Calculated properties

compound & space group & system & theory & remark & result \\
\hline
triclinic Re2SSeTe2 & P-1 & - & rVV10 & - & calculated minimum direct band gap 0.820 eV \\
(100)-oriented tetragonal ThRh$_2$B$_2$C surface & #139 & slab thickness = 3.8 Å & r2SCAN & - & avg. NN distance r$_{NN}$ 1.871 Å; film thickness t from the outermost nuclear positions 1.924 Å; shortest nearest-neighbor distance 1.504 Å \\
monoclinic Pd$_5$Ni$_7$ & #12 & - & r2SCAN & - & D(E) averaged from about 0.4 eV below to about 0.4 eV above E$_F$ 0.991 states/eV per atom; spin polarization near E$_F$ -72.26 %; largest local magnetic moment (spin contribution) 1.010 μ_B \\
PtPdZn4 & C2/m & - & PBEsol & - & θ$_D$^el 291.7 K \\
(010)-oriented orthorhombic ZrSb surface & #63 & slab thickness = 15.6 Å & mTASK & - & WF 4.1 eV \\
gillardite (H$_6$Cu$_3$NiO$_6$Cl$_2$) & - & neutral $\mathrm{O_{i}}$ defect, pure-element reservoirs, 36-atom supercell & r2SCAN+rVV10 & doubtful: it includes the strain energy of another functional's geometry & defect formation energy 1.1 eV \\
tetragonal ZrTa$_5$Ir$_2$ & #115 & - & r2SCAN & - & formation energy per atom -0.5 eV/atom \\
(10$\bar{1}$0)-oriented trigonal Ti$_6$In$_2$O surface & #164 & slab thickness = 15.2 Å & r2SCAN & - & D(E) averaged from about 0.2 eV below to about 0.2 eV above E$_F$ 1.084 states/eV per atom \\
trigonal Au$_2$Cu$_2$Sn$_3$Bi & #156 & - & r2SCAN & - & a-axis lattice constant 4.324 Å; lattice parameter c 10.61 Å \\
monoclinic Hf$_3$ZnGa$_3$ & #12 & - & r2SCAN & - & D(E) averaged from about 0.4 eV below to about 0.4 eV above E$_F$ 0.451 states/eV per atom \\
orthorhombic BiIO$_4$ & #29 & $\mathrm{H_{O}}$ defect (site 2 of 4), 1 out of 16 & rVV10 & - & substitution energy 3.2 eV \\
(100)-oriented tetragonal Sr$_2$SnSb$_2$ surface & #127 & slab thickness = 4.1 Å & HSEsol+SOC & - & WF 3.8 eV \\